## cubic GaPtAg2 (No. 216)
DFT (LDA) results
density of states within about 0.2 eV of the Fermi level: 0.317 states/eV per atom
mean Fermi velocity: 10.82 10⁵ m/s

## epsilon-SnAg3 (No. 59), uniaxial [100] strain of +0.75%
revPBE+D3(BJ) results
density of states within about 0.2 eV of the Fermi level: 0.284 states/eV per atom

## tetragonal SnInLa4Si4 (No. 83)
DFT-PBEsol results
density of states within about 0.2 eV of the Fermi level: 0.453 states/eV per atom

## hexagonal CrTa2N3 (No. 189), external pressure of 9 GPa
DFT-PBEsol results
density of states within about 0.2 eV of the Fermi level: 0.310 states/eV per atom
spin polarisation near the Fermi level: 60.86 %
largest spin moment on one atom: 1.573 μB

## tetragonal ZnSn2CuO4 (No. 99)
optB88-vdW results
density of states within about 0.2 eV of the Fermi level: 0.244 states/eV per atom

## L12 Ag3Mg
DFT (LDA) results
density of states within about 0.2 eV of the Fermi level: 0.284 states/eV per atom
mean Fermi velocity: 12.62 10⁵ m/s

## cubic OsMoTa2 (No. 225), +1.5% isotropic strain within the (001) plane
DFT-PBEsol results
density of states within about 0.2 eV of the Fermi level: 0.282 states/eV per atom
mean Fermi velocity: 5.077 10⁵ m/s
energy relative to the unstrained cell: 12.60 meV/atom
mean in-plane stress, positive in tension: 8.281 GPa

## monoclinic MoAs2 (No. 12), strained +5.4% in shear between [001] and [010]
DFT-PBEsol results
density of states within about 0.2 eV of the Fermi level: 0.329 states/eV per atom
energy relative to the unstrained cell: 11.65 meV/atom
shear stress: 4.097 GPa

## cubic PtAl2 (No. 225), at the lattice parameters of Al2Cu
DFT-PBEsol results
density of states within about 0.2 eV of the Fermi level: 0.372 states/eV per atom
mean Fermi velocity: 10.21 10⁵ m/s
shear modulus (Hill average): 41.95 GPa
Young's modulus (Hill average): 117.5 GPa
elastic constant C11: 247.9 GPa
elastic constant C12: 173.3 GPa

## HfSiC2 (Pmm2)
rev-vdW-DF2 results
density of states within about 0.2 eV of the Fermi level: 0.372 states/eV per atom

## rutile-type TaO2
LAK results
density of states within about 0.2 eV of the Fermi level: 0.350 states/eV per atom

## cubic SnTi3 (No. 221), uniaxial [001] strain of -0.75%
DFT-PBE results
density of states within about 0.2 eV of the Fermi level: 1.424 states/eV per atom
mean Fermi velocity: 1.829 10⁵ m/s
energy relative to the unstrained cell: 0.131 meV/atom
uniaxial stress, positive in tension: -0.215 GPa

## VBC (P-6m2)
DFT (LDA) results
density of states within about 0.2 eV of the Fermi level: 0.639 states/eV per atom
mean Fermi velocity: 4.451 10⁵ m/s

## L12 Al3Ti (No. 221)
DFT-PBEsol results
density of states within about 0.2 eV of the Fermi level: 0.579 states/eV per atom
mean Fermi velocity: 5.227 10⁵ m/s

## tetragonal TaBiPb2O6 (No. 123)
RPBE results
density of states within about 0.2 eV of the Fermi level: 0.122 states/eV per atom

## tetragonal Pd2LaSi2 (No. 139)
DFT-PBE results
density of states within about 0.2 eV of the Fermi level: 0.520 states/eV per atom